Task: estimate the DFT (PBEsol) result for ZrMoN2 (P-6m2).
Answer: heat of formation -1.06 eV/atom